The reaction RuCpEt(CO)2 → Ru(C5H5)Et(CO)* + CO* (RuCpEt(CO)2 = dicarbonyl(cyclopentadienyl)(ethyl)ruthenium) at a full inhibitor layer of aniline (bound by aniline → C6H6N* + ½ H2; 4.5 per nm²), less one molecule per cell, on TiN(100) (clean surface) (1.78 nm² cell) was studied in rev-vdW-DF2//r²SCAN+rVV10 (remark: not checked against measurements; from a constrained structure, not a true saddle), where its E<sub>TS</sub> relative to the separated reactants equals 1.58 eV, its E<sub>a</sub> from the adsorbed state equals 2.15 eV and its transition-state destabilization by the inhibitor (positive if raised), inhibited minus uninhibited surface at their respective best sites equals 1.77 eV.
The reaction O-[C4H12NSi]* + MoO2Cl2 → O-MoOCl2(O[C4H12NSi])* at a full inhibitor layer of bis(dimethylamino)dimethylsilane (bound by SiMe2(NMe2)2 + H* → SiC4H12N* + C2H7N; 1.7 per nm²) on amorphous HfO2 with 6.7 OH per nm² (1.19 nm² cell) was studied in HSE06-D3(BJ)//r²SCAN+rVV10 (remark: not checked against measurements; an unconfirmed saddle; one patch of a glass that a learned potential made), where its E<sub>TS</sub> relative to the separated reactants equals 0.78 eV and its E<sub>a</sub> from the adsorbed state equals 2.51 eV.
The reaction Al(iBu)3 → C12H26Al* + H* (by C-H scission; Al(iBu)3 = triisobutylaluminium) at a full inhibitor layer of (dimethylamino)trimethylsilane (bound by SiMe3(NMe2) → SiC5H14N* + ½ H2; 2.0 per nm²) on W (110), bare (1.48 nm² cell) was studied in optB88-vdW//r²SCAN+rVV10 (remark: not checked against measurements; the inhibitors move aside, over an unknown barrier), where its E<sub>TS</sub> relative to the separated reactants equals 0.57 eV, its E<sub>a</sub> from the adsorbed state equals 1.63 eV, its transition-state destabilization by the inhibitor (positive if raised), inhibited minus uninhibited surface at their respective best sites equals 2.66 eV and its energy change of reaction from isolated reactants to adsorbed products equals -0.41 eV.
The reaction MeSO3H → O3SMe* + H* (by O-H scission; MeSO3H = methanesulfonic acid) on Ru (0001), bare (1.01 nm² cell) was studied in rev-vdW-DF2//r²SCAN+rVV10 (remark: r2SCAN+rVV10 missed its lab check on barriers), where its E<sub>TS</sub> relative to the separated reactants equals -0.78 eV.
The reaction [C4H9S]* + Hf(MeCp)2Me2 → Me* + [C4H9S]Hf(MeCp)2Me (Hf(MeCp)2Me2 = dimethylbis(methylcyclopentadienyl)hafnium) at a full inhibitor layer of butanethiol (bound by BuSH → C4H9S* + ½ H2; 6.1 per nm²) on Cu (111), bare (1.48 nm² cell) was studied in rev-vdW-DF2//r²SCAN+rVV10 (remark: not checked against measurements; a structure isn't fully relaxed; a surface atom is drawn up, over an unknown barrier; an inhibitor lifts off the surface, over an unknown barrier; from a constrained structure, not a true saddle; its electronic state is in doubt), where its E<sub>TS</sub> relative to the separated reactants equals 3.23 eV and its E<sub>a</sub> from the adsorbed state equals 3.68 eV.